First-principles data

When Ga₂Se₂Te [#109] (-4.5% biaxial strain in the (110) plane) is calculated with PBEsol (remark: without LO-TO splitting), the highest Γ-point phonon frequency is 296 1/cm.
When Au₂CuIn [#139] is calculated with PET-OMat-S (machine-learned potential) (remark: without LO-TO splitting), the highest Γ-point phonon frequency is 149 1/cm.
We ran PET-MAD-S 1.6 (machine-learned potential) on YZrSn4 [F-43m] (remark: without LO-TO splitting) and found that its highest Γ-point phonon frequency is 216 1/cm.
When BiSbOS₂ [#129] (+1.5% biaxial strain in the (001) plane) is calculated with SevenNet-l3i5+D3(BJ) (machine-learned potential) (remark: without LO-TO splitting), the highest Γ-point phonon frequency is 495 1/cm.
When K2CdSiS3Te [Cm] is calculated with r2SCAN (remark: without LO-TO splitting), the highest Γ-point phonon frequency is 519 1/cm.
We ran SevenNet-l3i5+D3(BJ) (machine-learned potential) on α-Bi₂SeO₅ [#39] (remark: without LO-TO splitting) and found that its highest Γ-point phonon frequency is 769 1/cm.
When Mg₂ZnSSe₂ [#156] (on the lattice of Cd2ZnSSe2) is calculated with PET-MAD-S 1.6 (machine-learned potential) (remark: without LO-TO splitting), the highest Γ-point phonon frequency is 354 1/cm.
We ran PET-OMat-S (machine-learned potential) on CaPdNiP₂ [#119] (remark: without LO-TO splitting) and found that its highest Γ-point phonon frequency is 380 1/cm.
We ran MACE-MPA-0 (machine-learned potential) on ordered RbCuTe₀.₅Se₀.₅ [#38] (remark: without LO-TO splitting) and found that its highest Γ-point phonon frequency is 303 1/cm.
When Hf₂Ir₆C [#225] is calculated with PBEsol (remark: doubtful: two programs disagree under PBEsol; without LO-TO splitting), the highest Γ-point phonon frequency is 614 1/cm.
We ran PET-OMat-S (machine-learned potential) on monoclinic hafnium molybdate [#15] (remark: without LO-TO splitting) and found that its highest Γ-point phonon frequency is 949 1/cm.
We ran HSE06 on AuSn2Sb [R-3m] (+1% biaxial strain in the (0001) plane) (remark: without LO-TO splitting) and found that its highest Γ-point phonon frequency is 125 1/cm.
We ran PET-OMAD-S (machine-learned potential) on Ga3P2As [Pmn21] (remark: without LO-TO splitting) and found that its highest Γ-point phonon frequency is 371 1/cm.
When TaPt [P4/nmm] (-1.5% biaxial strain in the (100) plane) is calculated with PET-OMat-S (machine-learned potential) (remark: without LO-TO splitting), the highest Γ-point phonon frequency is 186 1/cm.
When Y₂Mn₂CoRuGe₄ [#21] is calculated with PBEsol (remark: without LO-TO splitting), the highest Γ-point phonon frequency is 307 1/cm.
When TiIrGe [#187] (+1.5% uniaxial strain along [0001]) is calculated with PET-OMat-S (machine-learned potential) (remark: without LO-TO splitting), the highest Γ-point phonon frequency is 258 1/cm.